{"formula": "HfZrO₄ (hafnium zirconate)", "sg": "Pc", "case": "Al atom occupying a Hf lattice site (Al_Hf), M_tot = 1 μ_B at q = 0, M_tot = 0 μ_B at q = -1", "xc": "hybrid DFT (HSE06)", "remark": "the same atoms are lower as another defect; the host also self-traps holes; from an extrapolated curve; such barriers missed their lab check, and real ones can be far lower", "hole capture barrier E_b (classical, CCD, initial charge state q = -1) [eV]": 0.01, "Marcus activation energy for hole capture by the defect in charge state -1 [eV]": 0.02}